formula, case, theory, remark, result
single-silanol-terminated (101) surface of α-cristobalite SiO2 with a hydroxyl density of 4.9 nm⁻², "etch step (*O)3SiF + HF(g) + iPrOH(g) → (*O)2SiF2 + *OH + CH3(CH(CH3)(OH))(g) (HF breaking the Si-O back bond, with iPrOH as the proton's relay), cell area 1.63 nm²", r2SCAN+rVV10, -, "highest occupied orbital energy ε_HOMO of the slab relative to E_vac (post-step, any volatile product removed) -8.44 eV; bottom of the slab's unoccupied states relative to vacuum at the end of the step, with any evolved gas removed -1.72 eV; change in supercell dipole along the outward surface normal, from the pre-reaction surface to the post-reaction surface free of gaseous products -0.17 e Å"
amorphous InGaZnO4 surface with an OH density of 6.9 nm⁻², "reaction O-Zr(NMe2)3* + H2O → O-Zr(NMe2)2(OH)* + HNMe2 (co-reactant's ligand exchange; following O-H* + Zr(NMe2)4 → O-Zr(NMe2)3* + HNMe2; the grafted Zr is bonded to one O and one OH of the surface), 1.16 nm² supercell", transition-state theory on RPBE//r2SCAN+rVV10, r2SCAN+rVV10 missed its lab check on barriers; a higher saddle may lie on the way; a lower path may exist; one patch of a glass that a learned potential made, "log10 r (r in s⁻¹ per free site), from the gas phase at 1 Torr and 200 °C 1.2; log10 r (r in s⁻¹ per free site), from the gas phase at 1 Torr and 300 °C 1.4; log10 r (r in s⁻¹ per free site), from the gas phase at 1 Torr and 400 °C 1.6; log₁₀ of the first-order rate constant for reaction from the adsorbed state, in s⁻¹, at 100 °C 3.6; log₁₀ of the first-order rate constant for reaction from the adsorbed state, in s⁻¹, at 200 °C 5.6; log₁₀ of the first-order rate constant for reaction from the adsorbed state, in s⁻¹, at 300 °C 6.9"
the reaction CH2CCHC* → CHCCHC* + H* on Ru(10-15), -, harmonic transition-state theory on rev-vdW-DF2, this method missed its lab check on barriers, "log10(k_f/s⁻¹) at 200 °C 5.8; log10(k_f/s⁻¹) at 300 °C 7.1; log10(k_f/s⁻¹) at 400 °C 8.1; log10 of the reverse rate constant in s⁻¹ at 300 °C, per site at unit coverages 5.6"
H-covered Si(100)-p(2×1) with all dimers doubly occupied (one H per dimer Si), "surface Si atom (bonded to H and 2 Si, and to O of the adsorbate; 0.1 Å above the adsorbate-free surface's top heavy atom) beside reacted Co(CO)3(NO) (inserted into a surface Si-Si bond), 0.85 nm⁻² coverage", PBEsol ΔSCF on r2SCAN+rVV10 geometries, "its lab check passed, but had no case like this; other products may be lower", binding energy E_b of the silicon 2p3/2 level with respect to the vacuum level of the surface without adsorbates (calibrated to one measured line) 104.91 eV; Si 2p3/2 binding energy shift relative to the substrate peak 0.92 eV
organosilicate glass (SiCOH) with 25% of its bridges as Si-CH2-Si (Si32C16O48H32 model), "one HF molecule, deepest energy well in a single cell, centered 2.26 Å from the closest atom of the undisturbed matrix, with a closest contact of 1.65 Å between H and O", rev-vdW-DF2 on r2SCAN+rVV10 geometries, not checked against measurements; the glass is a bond-switching model, E(host + dissolved gas) − E(host) − E(free gas) -0.56 eV
reaction Ir(EtCp)(cod)* → Ir(cyclo[CCH2CH2CHCHCH2CH2CH])(EtCp)* + H* on Ir(111) precovered with 3.7 NH per nm², "1.61 nm² cell, cod: 1,5-cyclooctadiene", optB88-vdW//rev-vdW-DF2, the same calculation in rev-vdW-DF2 missed its lab check on clean surfaces' barriers; the search may have missed a lower arrangement of the layer, E_a from the adsorbed reactant 0.76 eV
amorphous Al2O3 surface with an OH density of 7.2 nm⁻², "reaction [C2H3O2]* + WF6 → F* + [C2H3O2]WF5* at a full inhibitor layer of acetic acid (bound by AcOH + OH* → C2H3O2* + H2O; 5.4 per nm²), in-plane cell area 1.11 nm², pressure of the gas 10 Pa", transition-state theory on ωB97M-V//r2SCAN+rVV10, "not checked against measurements; an unconfirmed saddle; one patch of a glass that a learned potential made; other bonds change too; the product can fall back, so it assumes a further step that takes 1 s; the reference layer relaxed to a lower form; the slab has a lower form; with estimated vibrations", "log10(r_net / s⁻¹) per site at 250 °C, competing reactions neglected -15.3; log10(r_net / s⁻¹) per site at 400 °C, competing reactions neglected -14.8; log10(r_net / s⁻¹) per site at 550 °C, competing reactions neglected -14.5"
monoclinic HfO2, "Sn–vacancy complex (Sn_Hf–V_O), O site with 3 Hf ligands, mean bond length 2.08 Å, net spin moment 1 μB when the charge is +1 and 0 μB when it is 0", DD-r2SCAN, "one charge is never the lowest (negative U); such barriers missed their lab check, and real ones can be far lower", "classical electron capture barrier at charge +1 from the configuration coordinate diagram 0.99 eV; E_b (Marcus), electron capture, q = +1 0.64 eV"
decomposition of surface-bound CH3N to surface-bound CH2N and hydrogen adatom on Mo(110), -, harmonic transition-state theory on optB88-vdW//rev-vdW-DF2, the same calculation in rev-vdW-DF2 missed its lab check on barriers, "log10(k_f/s⁻¹) at 200 °C 7.6; log10(k_f/s⁻¹) at 300 °C 8.4; log10(k_f/s⁻¹) at 400 °C 9.0; log10 of the reverse rate constant in s⁻¹ at 300 °C, per site at unit coverages 7.1"
otherwise H-saturated Si(110), "reaction F* + H* → HF(g) (recombinative desorption) at two bonded surface atoms (Ge-F and Ge-H), 1.25 nm² supercell", HSE06-D3(BJ)//r2SCAN+rVV10 with a ωB97M-V cluster correction, not checked against measurements, "overall reaction energy, products separated 1.89 eV; ΔE_rxn (adsorbed products, before desorption) 1.64 eV; desorption energy of the volatile product 0.25 eV"